Computed values

| formula | space group | method | remark | result |
|---|---|---|---|---|
| 1T-VSe2 | P-3m1 | HSE06+D3(BJ) | doubtful: the cells may be in different spin or electronic states, so their differences needn't come from the stated change | electronic density of states near the Fermi level (within about 0.2 eV) 0.198 states/eV per atom; spin polarization ratio near the Fermi energy 77.22 %; maximum atom-resolved spin moment 1.282 Bohr magnetons |
| Y4AsS3 | I4/mmm, No. 139 | AM05 | - | electronic density of states near the Fermi level (within about 0.2 eV) 0.395 states/eV per atom |